{"formula": "pristine TiN(100)", "case": "reaction [C4H9S]* + TiBr4 → Br* + [C4H9S]TiBr3 at a full inhibitor layer of butanethiol (bound by BuSH → C4H9S* + ½ H2; 5.6 per nm²), less one molecule per cell,, at a gas pressure of 10 Pa, in a 1.78 nm² simulation cell", "xc": "transition-state theory on rev-vdW-DF2//r2SCAN+rVV10", "remark": "not checked against measurements; from a constrained structure, not a true saddle; in the adsorbed product the ligand only bridges to the surface; other bonds change too; the reference layer relaxed to a lower form; with estimated vibrations", "log10(r_net / s⁻¹) per site at 250 °C, competing reactions neglected": -19.4, "log10(r_net / s⁻¹) per site at 400 °C, competing reactions neglected": -15.3, "log10(r_net / s⁻¹) per site at 550 °C, competing reactions neglected": -12.7}
{"formula": "amorphous HfO2 with 6.7 OH/nm²", "case": "reaction acetone → C3H5O* + H* (as an enolate), at a gas pressure of 10 Pa, in a 1.19 nm² simulation cell", "xc": "transition-state theory on rev-vdW-DF2//r2SCAN+rVV10", "remark": "this method missed its lab check on sticking probabilities; a by-product's leaving isn't counted; one patch of a glass that a learned potential made; the product can fall back, so it assumes a further step that takes 1 s; with estimated vibrations", "log10(r_net / s⁻¹) per site at 150 °C, competing reactions neglected": -11.5, "log10(r_net / s⁻¹) per site at 250 °C, competing reactions neglected": -12.2, "log10(r_net / s⁻¹) per site at 350 °C, competing reactions neglected": -12.7, "log10(r_net / s⁻¹) per site at 450 °C, competing reactions neglected": -13.1}
{"formula": "bare Ru(0001) slab", "case": "reaction [C12H28NSi]* + Ru(EtCp)2 → EtCp* + [C12H28NSi]Ru(EtCp)* (Ru(EtCp)2 = bis(ethylcyclopentadienyl)ruthenium) at a full inhibitor layer of (dimethylamino)dimethyl(octyl)silane (bound by SiMe2(nOct)(NMe2) → SiC12H28N* + ½ H2; 1.9 per nm²), at a gas pressure of 10 Pa, in a 1.57 nm² simulation cell", "xc": "transition-state theory on optB88-vdW//r2SCAN+rVV10", "remark": "not checked against measurements; from a constrained structure, not a true saddle; the final products' energy is unknown; with estimated vibrations", "log10(r_net / s⁻¹) per site at 150 °C, competing reactions neglected": -39.4, "log10(r_net / s⁻¹) per site at 250 °C, competing reactions neglected": -30.5, "log10(r_net / s⁻¹) per site at 350 °C, competing reactions neglected": -25.8}
{"formula": "amorphous SiO2 with 4.1 OH/nm²", "case": "reaction [C6H5O]* + Ru(EtCp)2 → EtCp* + [C6H5O]Ru(EtCp) (Ru(EtCp)2 = bis(ethylcyclopentadienyl)ruthenium) at a full inhibitor layer of phenol (bound by phenol + OH* → C6H5O* + H2O; 4.1 per nm²), less one molecule per cell,, at a gas pressure of 10 Pa, in a 1.45 nm² simulation cell", "xc": "transition-state theory on ωB97M-V//r2SCAN+rVV10", "remark": "not checked against measurements; from a constrained structure, not a true saddle; one patch of a glass that a learned potential made; the final products' energy is unknown; the slab has a lower form; with estimated vibrations", "log10(r_net / s⁻¹) per site at 150 °C, competing reactions neglected": -48.0, "log10(r_net / s⁻¹) per site at 250 °C, competing reactions neglected": -39.4, "log10(r_net / s⁻¹) per site at 350 °C, competing reactions neglected": -33.6}
{"formula": "bare W(110) slab", "case": "reaction [C8H17S]* + Mo(CO)6 → [C8H17S]Mo(CO)5* + CO at a full inhibitor layer of 1-octanethiol (bound by OctSH → C8H17S* + ½ H2; 6.1 per nm²), at a gas pressure of 10 Pa, in a 1.48 nm² simulation cell", "xc": "transition-state theory on rev-vdW-DF2//r2SCAN+rVV10", "remark": "not checked against measurements; from a constrained structure, not a true saddle; the final products' energy is unknown; with estimated vibrations", "log10(r_net / s⁻¹) per site at 150 °C, competing reactions neglected": -57.5, "log10(r_net / s⁻¹) per site at 250 °C, competing reactions neglected": -47.0, "log10(r_net / s⁻¹) per site at 350 °C, competing reactions neglected": -39.8}
{"formula": "bare Cu(111)", "case": "reaction Ru(acac)2(CO)2 → C12H13O6Ru* + H* (by C-H scission; Ru(acac)2(CO)2 = bis(acetylacetonato)dicarbonylruthenium), 1.48 nm² cell, gas at 10 Pa", "xc": "transition-state theory on optB88-vdW//r2SCAN+rVV10", "remark": "r2SCAN+rVV10 missed its lab check on sticking probabilities; assumes that the H is carried off; the adsorbed molecule has a nearly broken bond; with estimated vibrations", "log10(r_net / s⁻¹) per site at 150 °C, competing reactions neglected": -7.0, "log10(r_net / s⁻¹) per site at 250 °C, competing reactions neglected": -4.7, "log10(r_net / s⁻¹) per site at 350 °C, competing reactions neglected": -4.2, "log10(r_net / s⁻¹) per site at 450 °C, competing reactions neglected": -3.9}